Simulation summary

According to revPBE, orthorhombic PdPt₂Te₃ (space group Cmc2₁) (-1% isotropic strain within the (001) plane) has a near-Fermi-level density of states (DOS, window half-width ≈ 0.4 eV) of 0.533 states/eV per atom. At the GGA-PBEsol level, orthorhombic Ti₂CoNi₃Si₆ (space group Amm2) (uniaxial strain ∥ [001]: +1%) shows a near-Fermi-level density of states (DOS, window half-width ≈ 0.4 eV) of 0.331 states/eV per atom, a ΔE vs. the undeformed cell of 0.385 meV atom⁻¹ and a uniaxial stress (tension positive) of 1.072 GPa. According to PBE0@PBE, orthorhombic Sr₂ZrGeO₆ (space group Amm2) has a calculated minimum direct energy gap of 5.178 eV. At the GGA-PBE level, trigonal W₂Ta (space group P3̄m1) shows a near-Fermi-level density of states (DOS, window half-width ≈ 0.2 eV) of 0.450 states/eV per atom and an average Fermi velocity of 7.145 10⁵ m/s. At the LDA level, triclinic Sc₈InGaAl₂N₁₂ (space group P1̄) (-4.5% isotropic strain within the (001) plane) shows a calculated band gap of 0.39 eV. At the optB88-vdW level, monoclinic LiCuO₂ (space group C2/m) (external pressure of 2.5 GPa) (remark: without LO-TO splitting) shows an ω_max(Γ) of 617 cm-1. At the MACE-MPA-0+D3(BJ) (machine-learned potential) level, trigonal In₂SSe₂ (space group P3m1) (external pressure of 3 GPa) shows an average volume per atom of 22.7 A^3/atom. At the LDA level, rhombohedral Hf₂IrAgSn₂ (space group R3m) (uniaxial strain ∥ [11̄00]: +0.8%) shows a lattice parameter a of 4.477 Å, a lattice parameter c of 21.70 Å, a mass density of 11.89 g/cm3, an average distance from each atom to its closest neighbor of 2.674 Å, a minimum first-shell coordination distance d_min of Sn of 2.695 Å and a longest Sn bond length in the first coordination shell of 3.146 Å. At the GGA-PBEsol level, a sheet of C (+2% uniaxial strain in its plane, at right angles to a shortest lattice vector) shows a ΔE vs. the undeformed cell of 10.82 meV atom⁻¹ and a σ_2D (uniaxial, tensile positive) of 6.594 N/m. According to rVV10, rhombohedral AlCl₃ (space group R3̄) (fixed FeCl₃ cell) has an average distance from each atom to its closest neighbor of 2.362 Å and a mean Al-site bond distance (CN = 6) of 2.364 Å. At the vdW-DF level, Sr3V2O8 (space group R-3m) (+2.4% uniaxial strain along [0001]) shows a m_e* of 2.30 m0. At the r²SCAN level, monoclinic HfZr₂CN₂ (space group C2/c) (remark: doubtful: it includes the strain energy of another functional's geometry) shows an E_f of -1.75 eV atom⁻¹.